Computed values

## monoclinic HfO2 in P21/c, La on Hf's site next to Zr on Hf's site, charge -1, atom: Hf with 7 O at 2.04 to 2.25 Å, 3.4 Å from the defect
r2SCAN ΔSCF results
remark: such values missed their lab check, which had only other elements; the frozen core may make Hf's shifts 10 to 20% too large
core-level Hf 4f binding-energy shift (relative to the perfect crystal): -0.35 eV
initial-state part of the Hf 4f shift (relative to the perfect crystal): -0.33 eV
final-state (screening) part of the Hf 4f shift (relative to the perfect crystal): -0.02 eV

## SiH3SiH2 adsorbate on the CoSi(100) slab with mixed Co–Si termination and a pre-existing adlayer of 4.3 PF3 units per nm², periodic surface cell of 1.17 square nanometres
rev-vdW-DF2 results
net Bader charge on the adsorbate: 0.03 e
work function change on adsorption: -0.43 eV
highest harmonic wavenumber of the adsorbate: 2215 cm-1

## adsorbate-free hexagonal La2O3(0001) surface, reaction La* + CH3COOH(g) → La(CH3COO)* + H* (on O) at a top La atom (originally bonded to 6 O), in-plane supercell area: 1.20 nm2
RPBE//r2SCAN+rVV10 results
remark: not checked against measurements
reaction energy of the ligand's uptake: -0.89 eV

## a-Ga2O3, O atom (bonded to 3 Ga; 1.84 Å from the defect) at an O vacancy holding two H (charge +2; as one H on metal and a hydroxyl; the missing O was bonded to 3 Ga; nearest metals Ga at 1.9 Å, Ga at 2.3 Å, Ga at 2.5 Å, Ga at 2.7 Å and Ga at 2.9 Å)
r²SCAN results
remark: such values missed their lab check; a learned potential made the glass
quadrupole coupling C_Q of ¹⁷O: 4.27 MHz
field-gradient asymmetry η: 0.19

## gaseous Hf(vinyl)(NMe2)3, name: tris(dimethylamido)(vinyl)hafnium
binary-encounter-Bethe (BEB) theory on G0W0 levels//ωB97X-D3(BJ) results
remark: not checked against measurements
total electron-impact ionization cross section at 70 eV: 37.2 Å²
total electron-impact ionization cross section at 100 eV: 35.9 Å²
total electron-impact ionization cross section at 200 eV: 28.2 Å²
total electron-impact ionization cross section at 500 eV: 16.4 Å²
total electron-impact ionization cross section at 1000 eV: 9.92 Å²

## zinc-blende AlAs in F-43m, vacancy of Al next to interstitial H, charge -2, atom: As with 1 H at 1.51 Å and 3 Al at 2.46 Å, 1.5 Å from the defect
HSE06 ΔSCF on r2SCAN geometries results
remark: such values missed their lab check; one k-point can split like atoms by about 0.3 eV
core-level As 3d binding-energy shift (relative to the perfect crystal): -0.18 eV

## the reaction CH3CCH3* → CH3CCH2* + H* on Ni/Si-terminated NiSi(010) (axes b < a < c)
rev-vdW-DF2 results
remark: this method missed its lab check; the barrier may be too low, as DFT didn't follow the whole path
activation barrier from the adsorbed reactant: 0.92 eV

## amorphous SiOCN containing 11 atomic percent hydrogen (modeled as Si40O40N18C10H14), reaction Si-O + HBr → Si-Br + H-O of one molecule with one Si-O bond, initial state with the molecule beside one typical 1.64 Å bond, which joins the target Si (neighbors: 2 O, 2 C) to the leaving O (neighbors: 2 Si, bond angle 120°)
r2SCAN+rVV10 results
remark: the glass is a bond-switching model
distance from the attacked Si to the leaving O: 1.64 Å
distance from the attacked Si to the molecule's Br: 3.63 Å
distance from the molecule's Br to the transferred H: 1.42 Å
distance from the leaving O to the transferred H: 2.41 Å

## α-cristobalite SiO2(101) with 4.9 single silanols per nm², band of the O-H stretch of weakly hydrogen-bonded OH bonded to Si (the higher in wavenumber of 2 such; one mode per cell) at the reacting site after the step Hf-O-H* + AlMe3 → Hf-O-AlMe2* + CH4 (earlier: HfCl4 binds at O-H and loses Cl as HCl, then H2O replaces the grafted group's Cl with OH, releasing HCl (three times)), 1.6 nm² cell
r2SCAN+rVV10 results
remark: the product may have lower forms
mean length of the stretching bonds: 0.964 Å
Cartesian force constant between the bond's two atoms (along the bond): 48.9 eV/Å²
hydrogen-bond length from H to O: 2.54 Å

## Cu (copper) in Fm-3m, #225, cleavage through a sheet of interstitial N in the (100) plane, 3.92 N atoms/nm² (1 per 4 primitive surface cells), charge-neutral supercell, cleaved between atomic layers 1.79 Å apart, N on the relaxed cleavage surface
r²SCAN results
Bader charge of N: -1.13 e
shortest N-Cu distance: 1.886 Å
height of N above the outermost host atom: 0.43 Å

## 4H-silicon carbide, B-on-Si substitution complexed with a Sc-on-Si substitution, 4H polytype, charge -1, spin 1/2, on the hexagonal site of Si and the quasi-cubic site of Si, about Cs symmetry, nucleus: C with 4 Si at 1.87 to 1.90 Å, 2.81 Å from the atom with the most spin, mean of 2 alike
HSE results
principal ¹³C hyperfine value (smallest in size): 11.9 MHz
principal ¹³C hyperfine value (middle in size): 12.0 MHz
principal ¹³C hyperfine value (largest in size): 28.4 MHz
core-polarization part of the isotropic ¹³C hyperfine coupling: -5.56 MHz

## amorphous ternary oxide containing gallium and zinc in a mole ratio of 5 to 1, O atom (bonded to 2 Ga and 1 Zn; 3.98 Å from the defect) at an O vacancy (charge +2; the missing O was bonded to 2 Ga and 1 Zn; nearest metals Zn at 2.2 Å, Ga at 2.4 Å, Ga at 2.9 Å, Zn at 3.3 Å and Ga at 3.3 Å)
LAK on r2SCAN geometries results
remark: such values missed their lab check; a learned potential made the glass; includes a lasting rearrangement of the glass
quadrupole coupling C_Q of ¹⁷O: 4.29 MHz

## gas-phase dissociation SbCl2(OSiMe3)⁻ → SbCl2⁻ + OSiMe3
ωB97M-V//ωB97X-D3(BJ) results
remark: not checked against measurements; a ground state's spin is unsure
dissociation energy at 0 K: 3.55 eV

## clean germanium (001) surface with a 2×1 reconstruction, reaction In(CH3)3(g) → In(CH3)2* + CH3* (dissociative adsorption; the two halves go to the two atoms of one dimer) at whichever two nearby dimer atoms give the lowest path (bare Ge and bare Ge), 2.56 nm² simulation cell
HSE06-D3(BJ)//r2SCAN+rVV10 results
remark: not checked against measurements
reaction energy (from the separated reactants to the product): -2.57 eV
reaction energy (from the separated reactants to the product, at the best site found): -2.52 eV

## amorphous ternary oxide containing gallium and zinc in a mole ratio of 1 to 1, O atom (bonded to 1 Ga and 2 Zn; 3.46 Å from the defect) at an O vacancy holding one H (charge +1; as H on metal; the missing O was bonded to 2 Ga and 2 Zn; nearest metals Ga at 1.8 Å, Ga at 2.1 Å, Zn at 2.4 Å, Zn at 2.4 Å and Zn at 3.5 Å)
r²SCAN results
remark: not checked against measurements; a learned potential made the glass; without the cell's charged background, about 0.2 eV higher per unit of positive charge; with the core hole its sign may differ
initial-state O 1s binding-energy shift (relative to its element's mean in the defect-free film): 0.14 eV
initial-state O 1s binding-energy shift (relative to the same atom without the defect): 0.15 eV

## amorphous Ga-Zn oxide (Ga:Zn = 2:1), O atom (neighbours Ga at 1.82 Å (which has 4 O), Zn at 1.93 Å (4 O), Zn at 1.94 Å (4 O)), defect-free, quenched sample 2, 1 eV broadening, energy scale calibrated to ZnO's measured peak
r2SCAN with a full core hole results
remark: not checked against measurements; a learned potential made the glass
peak cross-section of the O K-edge absorption (1st of 2 peaks): 1.23 Mb
peak cross-section of the O K-edge absorption (2nd of 2 peaks): 0.42 Mb

## abstraction SiH(CH3)3(g) + CH3(g) → Si(CH3)3(g) + CH4(g)
transition-state theory with Eckart tunneling on CCSD(T)//ωB97X-D3(BJ) results
remark: this method's rates of abstraction were about tenfold off measurements
log10 of the rate constant in cm³ molecule⁻¹ s⁻¹ (100 °C, high-pressure limit): -18.0
log10 of the rate constant in cm³ molecule⁻¹ s⁻¹ (200 °C, high-pressure limit): -16.9
log10 of the rate constant in cm³ molecule⁻¹ s⁻¹ (300 °C, high-pressure limit): -16.1
log10 of the rate constant in cm³ molecule⁻¹ s⁻¹ (400 °C, high-pressure limit): -15.6

## ferroelectric Pca2_1 Hf0.5Zr0.5O2(111) film sandwiched between Ru(0001) electrodes under short-circuit conditions, 6 cation planes thick, ordered alloy, hcp Ru strained to fit the film, abrupt single-domain model, polarization counted from cubic fluorite, with In in place of all the outermost cations and 1/2 O removed for each outermost cation at its top interface, polarized toward the top interface, at the interface that the polarization points away from
r2SCAN+rVV10 results
remark: not checked against measurements
areal density of contacts from the film's O to the electrode's Ru: 11.0 per nm²
shortest length of contacts from the film's O to the electrode's Ru: 1.97 Å
mean length of contacts from the film's O to the electrode's Ru: 2.17 Å
areal density of contacts from the film's Zr to the electrode's Ru: 17.7 per nm²
shortest length of contacts from the film's Zr to the electrode's Ru: 3.00 Å
mean length of contacts from the film's Zr to the electrode's Ru: 3.47 Å

## AlH(CH3)2 adsorbate on the Al3Sc(111) slab with mixed Al–Sc termination and a pre-existing adlayer of 8.6 CH3 units per nm², periodic surface cell of 1.16 square nanometres
r2SCAN+rVV10//rev-vdW-DF2 results
remark: a rough estimate, and no saddle; the path's top lies elsewhere
energy to press the molecule through the layer, relative to the gas: 0.41 eV

## fluorinated monoclinic HfO2(-111) surface at a F coverage of 18.3 nm⁻², reaction Hf(acac)* + F* + Sn(acac)2(g) → Hf(acac)2* + SnF(acac)(g) at a top Hf atom (originally bonded to 6 F; already out on the surface, 6.3 Å from its lattice site), rebuilt surface, 1.31 nm² simulation cell
HSE06-D3(BJ)//r2SCAN+rVV10 results
remark: not checked against measurements; the surface has many rebuilt forms, and lower ones may exist; the surface is metastable, as it has a lower form
reaction energy of the ligand's uptake: -1.05 eV

## OH-terminated amorphous Ta2O5 (4.7 OH nm⁻²), N atom (in C12H29N3Ta; bonded to 2 C and Ta; one of 2 alike) of the adsorbed product of the step O-H* + Ta(NtBu)(NEt2)3 → O-Ta(NtBu)(NEt2)2* + HNEt2, areal coverage of 0.79 per square nanometer
r2SCAN+rVV10 results
remark: one small patch, and a learned potential made the glass; the surface is metastable, as it has a lower form; the product may have lower forms
shortest bond length N-C: 1.46 Å
longest bond length N-C: 1.47 Å
bond length N-Ta: 2.01 Å
height above the adsorbate-free surface's top heavy atom: 1.1 Å

## Ru substituted on the Si site at the CoSi2 (fluorite) Σ9 (221)[1-10] symmetric tilt boundary, segregant areal density 0.79 nm^-2
LAK + Landauer transport results
remark: the same calculation in r2SCAN missed its lab check on pure metals' clean boundaries; may not be converged
specific resistance added to the clean boundary's: 1.09 fΩ m²
specific resistance: 3.15 fΩ m²
mean electron reflection probability: 71.7 %
Landauer conductance per area: 0.2280 ×10¹⁵ S/m²

## reaction of CuI with SiHCl3 to form Cu(SiCl3) and HI in the gas phase
r2SCAN-D4//ωB97X-D3(BJ) results
remark: not checked against measurements
reaction enthalpy at 298 K: 81.2 kJ/mol

## amorphous In2O3 with one added Ni atom, Fermi level at the middle of the band gap
HSE06 on r2SCAN geometries results
remark: not checked against measurements; a learned potential made the glass
most stable charge state: 3 e

## SiFCH3* → SiCH3* + F* on the Si/Ti-terminated C54-TiSi2(131) surface (lattice parameters a < b < c)
harmonic transition-state theory on r2SCAN+rVV10//rev-vdW-DF2 results
remark: the same calculation in rev-vdW-DF2 missed its lab check on barriers; no saddle, as the path falls straight to the products; a reactant or product has no intact minimum
log10 of the backward rate constant in s⁻¹ (300 °C, per site at unit coverages): 8.0

## wurtzite gallium nitride in P63mc, #186, Zn in an interstitial position, uncharged defects at 1E20/cm3, mean over crystal directions
HSE06 (partly with r2SCAN force constants) + T-matrix and Boltzmann transport results
remark: the same calculation in r2SCAN missed its lab check
lattice thermal conductivity at 200 K: 150 W/(m K)
lattice thermal conductivity at 400 K: 80.3 W/(m K)
lattice thermal conductivity at 600 K: 58.0 W/(m K)

## m-zirconia, C-on-O substitution complexed with a Hf-on-Zr substitution, charge +1, spin 1/2, on the O site with 3 Zr at a mean 2.09 Å, about C1 symmetry, nucleus: O with 3 Zr at 2.05 to 2.15 Å, 2.75 Å from the atom with the most spin
HSE results
remark: the sign means little, as η is near 1
quadrupole coupling eQVzz/h of ¹⁷O: 0.54 MHz
field-gradient asymmetry η: 0.91

## unsaturated bond on a Si atom bonded to three other Si atoms, close to the interface of HfO2 on Si(001), 0.7 Å into the Si from interface 2, the lower (001) face of Si against HfO2, total charge 0, reaction: Si-Cl + H2O → Si-OH + HCl
RPBE results
remark: one path at one site in one model; an end point may not be fully relaxed; the path dips below its end; not checked against measurements
energy of the final state relative to the neutral passivated site alone and H2O in the gas: 0.85 eV

## substitutional N on an O site with added H near the amorphous HfO2/amorphous InGa3Zn2O8 interface, 0.6 Å into the a-InGa3Zn2O8 from interface 1
r²SCAN results
remark: one site in one model; includes a wider rearrangement of the stack; not checked against measurements
binding energy (positive if bound) relative to interstitial H 4.9 Å into the amorphous InGa3Zn2O8 (Fermi level at the CBM of amorphous InGa3Zn2O8): 0.94 eV

## amorphous ternary oxide containing indium and gallium in a mole ratio of 1 to 5, O atom (bonded to 2 In and 2 Ga; 3.31 Å from the defect) at an O vacancy holding one H (charge -1; as H on metal; the missing O was bonded to 1 In and 2 Ga; nearest metals Ga at 1.6 Å, In at 1.7 Å, Ga at 2.2 Å, Ga at 3.3 Å and In at 3.4 Å)
LAK on r2SCAN geometries results
remark: such values missed their lab check; a learned potential made the glass; metals trap two of the electrons, and in HSE06 such forms are almost never as stable as charge +1; includes a lasting rearrangement of the glass
quadrupole coupling C_Q of ¹⁷O: 1.67 MHz

## the reaction Cu(CF3C(O)CC(CF3)O)(hfac)* → Cu(hfac)* + CF3C(O)CC(CF3)O* on Al/Cu-terminated η2-CuAl(001) (axes b < c < a), hfac: hexafluoroacetylacetonate
rev-vdW-DF2 results
remark: this method missed its lab check; only an estimate, as no saddle converged
activation barrier from the adsorbed reactant: 0.65 eV

## an extra O atom in amorphous W2C, in one cell, at the highest saddle of the easiest endless path, with nearby atoms W 1.91, W 1.93, W 1.96 Å away, without zero-point energy
PBEsol on rescaled r2SCAN geometries results
remark: not checked against measurements; a most stable site has a host atom moved to another place, and a lower one may have been missed; for H in metallic glasses such barriers are mostly above the measured ones; a learned potential made the glass
activation energy of diffusion: 3.62 eV